r2SCAN gives the (100) surface of Ni2Cu13 (P-1) (8.1 Å film) a DOS within ~0.2 eV of E_F of 0.440 states/eV per atom.
LDA gives a (100)-oriented surface of YMnNiGe₂ (I4̄m2) (8.0 Å slab) a DOS within ~0.2 eV of E_F of 0.926 states/eV per atom, a spin polarization near E_F of -13.64 % and a maximum atom-resolved spin moment of 3.343 μ_B.
r2SCAN predicts that a (100) thin film of FePt₂Ni₈ (~12 Å thick, indexed on the ordered crystal's axes, outermost Pt replaced by Pd) has a DOS within ~0.2 eV of E_F of 0.871 states/eV per atom, a spin polarization near E_F of -61.86 % and a maximum atom-resolved spin moment of 3.106 μ_B.
PBEsol predicts that a (101̄0)-oriented surface of Hf₂Mn₃Ga (P6₃/mmc) (8.5 Å slab) has a DOS within ~0.2 eV of E_F of 1.046 states/eV per atom, a spin polarization near E_F of 2.38 % and a maximum atom-resolved spin moment of 3.081 μ_B.
PBEsol predicts that a (110)-oriented surface of Ir₈Co (I4/mmm) (11.4 Å slab) has a DOS within ~0.2 eV of E_F of 1.143 states/eV per atom.
HSE06 gives a (100)-oriented surface of Mg₂Pd₅Al (Pbam) (13.5 Å slab) a DOS within ~0.2 eV of E_F of 0.249 states/eV per atom.
LDA gives the (100) surface of TiNiGeSi (Pmn21) (5.8 Å film) a DOS within ~0.2 eV of E_F of 0.818 states/eV per atom.
LDA predicts that a (100)-oriented surface of AuCu₂Zn (I4/mmm) (3.8 Å slab) (remark: doubtful: the k-mesh, or the interpolation on it, may be too coarse) has a DOS within ~0.2 eV of E_F of 0.381 states/eV per atom.
LDA predicts that a (101̄0)-oriented surface of Y₃Pt₂AgIn₃ (P6̄2m) (13.3 Å slab) has a DOS within ~0.2 eV of E_F of 0.675 states/eV per atom.
BEEF-vdW gives the (100) surface of Mn2Ga5 (P4/mbm) (13.0 Å film) a DOS within ~0.2 eV of E_F of 0.457 states/eV per atom, a spin polarization near E_F of -12.74 % and a maximum atom-resolved spin moment of 3.120 μ_B.
r2SCAN predicts that a (010)-oriented surface of NbCoB₂ (Pnma) (4.7 Å slab) has a DOS within ~0.2 eV of E_F of 0.738 states/eV per atom.
PBEsol predicts that a (001)-oriented surface of La₂I₅ (P2₁/m) (14.7 Å slab) has a DOS within ~0.2 eV of E_F of 0.546 states/eV per atom.
vdW-DF3-opt2 predicts that Pd2Ni3GeSi3 (Amm2) has a DOS within ~0.2 eV of E_F of 0.340 states/eV per atom.
HSE06 gives a (110) thin film of Ca₃Pd₂Au (thickness ≈ 7 Å, Hg substituted for the outermost Au) (remark: doubtful) a DOS within ~0.2 eV of E_F of 0.325 states/eV per atom.
HISS predicts that MgRu₂Al₃ (P4/mmm) has a DOS within ~0.2 eV of E_F of 0.178 states/eV per atom.
r²SCAN+SOC predicts that BaAg₂Bi₂ (P4/nmm) has a DOS within ~0.2 eV of E_F of 0.303 states/eV per atom.
r2SCAN predicts that WO2 (Fm-3m) has a DOS within ~0.2 eV of E_F of 1.535 states/eV per atom and a mean Fermi speed of 1.925 10⁵ m/s.
LDA predicts that a (110)-oriented surface of ScAuCuGa (F4̄3m) (11.2 Å slab) has a DOS within ~0.2 eV of E_F of 0.493 states/eV per atom.
r2SCAN predicts that La3Bi2Te (Immm) has a DOS within ~0.2 eV of E_F of 0.371 states/eV per atom.
SCAN+rVV10 gives a (100)-oriented surface of Ca₂PtAu (P2₁/m) (10.8 Å slab) (remark: doubtful) a DOS within ~0.2 eV of E_F of 0.357 states/eV per atom.
r²SCAN+rVV10 predicts that SrNiSi2 (R-3m) has a DOS within ~0.2 eV of E_F of 0.295 states/eV per atom and a mean Fermi speed of 6.626 10⁵ m/s.
HSE06 predicts that a (001)-oriented surface of VGe₂O₆ (C2/c) (7.8 Å slab) (remark: doubtful: the run may have ended in a false, metastable or unconverged electronic or spin state) has a DOS within ~0.2 eV of E_F of 0.172 states/eV per atom and a spin polarization near E_F of 100 %.
r²SCAN+rVV10 gives the (11-20) surface of LaZnSi (P63/mmc) (8.3 Å film) a DOS within ~0.2 eV of E_F of 0.620 states/eV per atom.
PBEsol predicts that the (10-10) surface of Y3Co2 (P-3m1) (11.9 Å film) has a DOS within ~0.2 eV of E_F of 0.807 states/eV per atom.
HSE06 predicts that a (101̄0)-oriented surface of Co₅Pd (P3̄m1) (8.8 Å slab) (remark: doubtful: the cells may be in different spin or electronic states, so their differences needn't come from the stated change) has a DOS within ~0.2 eV of E_F of 0.227 states/eV per atom, a spin polarization near E_F of -9.01 % and a maximum atom-resolved spin moment of 2.363 μ_B.
HSE06 predicts that a (101)-oriented surface of NbAu₂Zn₃ (P4/mmm) (11.1 Å slab) has a DOS within ~0.2 eV of E_F of 0.410 states/eV per atom.
GAM predicts that a (010)-oriented surface of La₆PAs₅ (C2/m) (19.4 Å slab) has a DOS within ~0.2 eV of E_F of 0.225 states/eV per atom.
r²SCAN+rVV10 gives a (101)-oriented surface of TiVGe (P4/nmm) (9.5 Å slab) a DOS within ~0.2 eV of E_F of 0.877 states/eV per atom.
r2SCAN gives the (110) surface of TaNb2Mn3 (P4/mmm) (8.6 Å film) a DOS within ~0.2 eV of E_F of 0.563 states/eV per atom, a spin polarization near E_F of -29.90 % and a maximum atom-resolved spin moment of 3.168 μ_B.
r2SCAN gives the (110) surface of Ag5Cu4 (I4/mmm) (8.0 Å film) (remark: doubtful) a DOS within ~0.2 eV of E_F of 0.313 states/eV per atom.
PBEsol gives the (110) surface of tetragonal GeP (I4mm) (12.5 Å film) a DOS within ~0.2 eV of E_F of 0.344 states/eV per atom.
r²SCAN+SOC predicts that a (112̄0)-oriented surface of CaPtP (P6₃/mmc) (8.0 Å slab) has a DOS within ~0.2 eV of E_F of 0.647 states/eV per atom.